First-principles data

PbHgSTe (Cm) | vdW-DF3-opt2 | formation energy -0.27 eV per atom
YIn$_{2}$AlN$_{4}$ (Pm) | PET-OMAD-S (machine-learned potential) | formation energy -0.72 eV per atom